Task: estimate the r2SCAN+rVV10 result for the Rh(111)/Pca2_1-Hf₀.₅Zr₀.₅O₂(111)/Rh(111) junction in short circuit (6 cation planes thick, ordered alloy, fcc Rh strained to fit the film, abrupt single-domain model, polarization counted from cubic fluorite, with 1 O added for each outermost cation at its top interface, polarized away from the top interface) (remark: not checked against measurements).
Answer: Δ(E_CBM − EF) at the top interface relative to the stoichiometric termination 0.77 eV

Q: What does LDA on r2SCAN+rVV10 geometries give for a short-circuited Mo(110)/Hf₀.₅Zr₀.₅O₂(001)/Mo(110) capacitor with a polar Pca2_1 film (8 cation planes thick, ordered alloy, bcc Mo strained to fit the film, abrupt single-domain model, polarization counted from cubic fluorite, with Sr in place of all the outermost cations and 1 O removed for each outermost cation at its top interface, polarized away from the top interface) (remark: not checked against measurements)?
A: The Δ(E_CBM − EF) at the top interface relative to the stoichiometric termination is 0.61 eV.

Task: estimate the r2SCAN+rVV10 result for a short-circuited W(110)/Hf₀.₅Zr₀.₅O₂(001)/W(110) capacitor with a polar Pca2_1 film (8 cation monolayers, ordered alloy, bcc W epitaxially strained to the film, abrupt interfaces, single domain, cubic fluorite reference for P, modified top interface (outermost cations all La, 1/2 O vacancies per outermost cation), P directed from the top electrode into the film) (remark: not checked against measurements).
Answer: Δ(E_CBM − EF) at the top interface relative to the stoichiometric termination 0.73 eV